DFT results

The reaction O-VOCl2* + H → O-VOCl* + HCl (ligand's removal by a hydrogen atom; following O-H* + VOCl3 → O-VOCl2* + HCl; the grafted V is bonded to one O of the surface) on OH-terminated α-cristobalite SiO₂(101), 4.9 single SiOH/nm² (lateral cell area of 1.63 nm²) was studied in transition-state theory on ωB97M-V//r2SCAN+rVV10 (remark: not checked against measurements), where its log10 of the number of barrier crossings per second per free site from the gas at 1 Torr, 100 °C equals 3.7, its log10 of the number of barrier crossings per second per free site from the gas at 1 Torr, 200 °C equals 4.3, its log10 of the number of barrier crossings per second per free site from the gas at 1 Torr, 300 °C equals 4.6 and its log10 of the number of barrier crossings per second per free site from the gas at 1 Torr, 400 °C equals 4.9.
Within transition-state theory on r2SCAN+rVV10, the reaction GeH3SiH3(g) → GeH2SiH3* + H* (dissociative adsorption) at two bonded surface atoms (bare Ge and bare Ge) on otherwise H-passivated Ge(110) surface (lateral cell area of 1.36 nm²) (remark: this method missed its lab check on barriers) is found to have a log10 of the number of barrier crossings per second per free site from the gas at 1 Torr, 300 °C of -1.0, a log10 of the number of barrier crossings per second per free site from the gas at 1 Torr, 400 °C of -0.6, a log10 of the number of barrier crossings per second per free site from the gas at 1 Torr, 500 °C of -0.3, a lg(k/s⁻¹), adsorbed state → TS, at 300 °C of 6.5, a lg(k/s⁻¹), adsorbed state → TS, at 400 °C of 7.4 and a lg(k/s⁻¹), adsorbed state → TS, at 500 °C of 8.0.
Within transition-state theory on HSE06-D3(BJ)//r2SCAN+rVV10 with a ωB97M-V cluster correction, the etch step (*Si)2SiCl2 + Br(g) → (*Si)SiBrCl2 + *Si• (Br• breaking the Si-Si back bond; once the site has reacted with 1 Cl2) on Cl-terminated Si(100)-(2×1), one Cl per dimer atom (A = 1.18 nm² per surface cell) (remark: r2SCAN+rVV10 missed its lab check on barriers; includes the strain of a crowded layer; semilocal DFT tends to lower or remove radicals' barriers; the path was followed in a higher electronic state; without the halogen atom's spin-orbit coupling) is found to have a common logarithm of the reaction frequency per free site in s⁻¹ at 25 °C, gas supplied at 1 Torr of 2.7, a common logarithm of the reaction frequency per free site in s⁻¹ at 250 °C, gas supplied at 1 Torr of 3.1 and a common logarithm of the reaction frequency per free site in s⁻¹ at 600 °C, gas supplied at 1 Torr of 3.4.